First-principles data

reaction cyclo[CH₂CH₂CH₂CH₂CH₂CH₂]* → cyclo[CH₂CH₂CH₂CH₂CH₂CH]* + H* on Si-terminated C49-TiSi₂(021) (axes a < c < b)
functional: harmonic transition-state theory on r²SCAN+rVV10//rev-vdW-DF2
remark: the same calculation in rev-vdW-DF2 missed its lab check on barriers
log10 of the forward rate constant in s⁻¹ at 200 °C: -0.6
log10 of the forward rate constant in s⁻¹ at 300 °C: 1.7
log10 of the forward rate constant in s⁻¹ at 400 °C: 3.3
common logarithm of the rate constant of the back reaction in s⁻¹ per site, at 300 °C and unit coverages: -3.2
log₁₀ of the surface reaction probability per collision from the gas phase at 300 °C: -10.4

cubic hafnium carbide [Fm3̄m, #225], under uniaxial tension along [110], all other stress components relaxed
functional: DFT-r2SCAN
strain perpendicular to both the pulling direction and [001] at 15% axial extension: -2.0 %

substitutional Ti on the W site in amorphous W₅₀Si₂₀N₃₀, site-averaged
functional: RPBE on r²SCAN geometries
remark: not checked against measurements; a learned potential made the glass; some hops don't start from their lowest state; sites were chosen for an easy hop of the host's atom
vacancy binding energy, Eb, with a neighbouring W vacancy (positive if attractive): 0.23 eV
activation energy offset from tungsten self-diffusion by vacancy hopping (migration energy difference minus vacancy binding energy): -0.68 eV

SiCl₄ adsorbed on the PF₃-precovered Si-terminated Mo₃Si(110) surface (3.7 PF₃/nm²), lateral cell area: 1.35 nm²
functional: r²SCAN+rVV10//rev-vdW-DF2
remark: the same calculation in rev-vdW-DF2 missed its lab check on clean surfaces
adsorption energy ΔE_ads (exothermic negative): -0.57 eV
E_ads − E_ads(clean surface), positive if weaker: -0.10 eV

cubic aluminum arsenide [F4̄3m, #216], As primary knock-on atom (PKA), single 14.3 eV recoil along [1 0.08 0.09] in a 144-atom cell at 0 K, 4-fold Al coordination, launched 55° from the vector to a bonded neighbour, initial line of flight passing 1.5 Å from the Al atom 4.5 Å ahead
functional: RPBE on r²SCAN geometries
remark: not checked against measurements
excess energy of the relaxed damaged cell over the undamaged cell: 7.19 eV

Mn occupying Si sites at the coincidence-lattice interface of tetragonal MoSi₂(110) against Ta-terminated TaN(0001) (WC structure), area per solute 0.71 nm², supercell with 4:9 surface cells, rotation angle 0.1°, in-plane strains in TaN of 2.8% and 2.5%
functional: DFT-r2SCAN
remark: not checked against measurements; an idealized interface, with no sites tried inside the TaN; the host has moments that may be an artifact; the conductor would break within itself first
bulk-to-surface segregation energy (substitutional in MoSi₂ to the TaN fracture face, negative when the surface is preferred): -0.46 eV

hexagonal AlTa₂C [P6₃/mmc, #194], vacancy-mediated Fe diffusion, replacing aluminum, with an aluminum-site vacancy as its partner
functional: optB86b-vdW on r²SCAN geometries
remark: the same calculation in r2SCAN missed its lab check; diffusion in real samples may be far faster
activation energy for diffusion including the vacancy formation energy relative to bulk aluminum: 3.81 eV

clean m-HfO₂(001), surface Hf atom (bonded to 6 O, and to F of the adsorbate; 1.0 Å below the adsorbate-free surface's top heavy atom; one of 2 alike) beside intact adsorbed MoF6, coverage 0.95 × 10¹⁴ cm⁻²
functional: r²SCAN on r²SCAN+rVV10 geometries
remark: the surface is metastable, as it has a lower form; partly dissociated, with a bond stretched by over 18%; at best metastable, as a reacted form is lower; a bond of the surface opens
ground-state Bader charge of Hf: 2.63 e
final-state Bader charge of Hf, including the core-hole charge: 2.77 e
range (max − min) of Hf 4f7/2 shifts over like atoms in the initial-state approximation: 0.26 eV

amorphous In-Zn-O with In:Zn = 1:2, O atom (bonded to 2 In and 2 Zn; 3.81 Å from the defect) at an O vacancy with one H 2.9 Å away (charge -1; as H on metal; the missing O was bonded to 1 In and 3 Zn; the metals nearest to the vacant site are Zn at 1.5 Å, Zn at 1.6 Å, Zn at 1.9 Å, In at 2.7 Å and In at 2.9 Å)
functional: LAK on r²SCAN geometries
remark: such values missed their lab check; a learned potential made the glass; metals trap two of the electrons, and in HSE06 such forms are almost never as stable as charge +1
¹⁷O C_Q: -2.41 MHz

rutile germanium dioxide [P4₂/mnm, #136], point defect Pt_Ge
functional: G₀W₀@r²SCAN + r²SCAN relaxation energies
remark: spin-orbit coupling matters here, and is left out; less sure for a partly filled d or f shell; the host's gap may be too narrow; not converged with the cell's size; not checked against measurements
(+/0) level relative to the valence band maximum: 0.74 eV

hexagonal gallium nitride [P6₃mc, #186], Li_Ga at a perfect a-type screw dislocation in the basal plane, Burgers vector 1/3⟨11-20⟩, line along ⟨11-20⟩, core structure: shuffle set, in the middle of a six-membered ring, one defect per 12.7 Å of line
functional: HSE06 on r²SCAN geometries
remark: the same calculation in r2SCAN missed its lab check in Si
defect–dislocation interaction energy, attraction counted as positive, Fermi energy 0.16 eV above the valence band edge: 1.81 eV
defect–dislocation interaction energy, attraction counted as positive, Fermi energy 2.98 eV above the valence band edge: 1.01 eV

Ti2AlN [P63/mmc], Ir migration by the vacancy mechanism, on Al's site, paired with a vacancy of Al
functional: optB86b-vdW on r²SCAN geometries
remark: not checked against measurements
Eb(solute–vacancy), with Eb > 0 for attraction: 0.03 eV